DFT results

Compound, Space group, Functional, Result
monoclinic La2MnNiO6, -, r2SCAN+U, formation energy -2.84 eV/atom
scheelite SrWO4, I41/a, DFT (r2SCAN), wavenumber of the most intense Raman band 931 1/cm; area fraction of the most intense Raman line in per cent 37; scattering efficiency of the most intense Raman band 240 ×10⁻⁹ per cm per sr; total Raman scattering efficiency S 650 ×10⁻⁹ per cm per sr; mean ε_∞ 3.34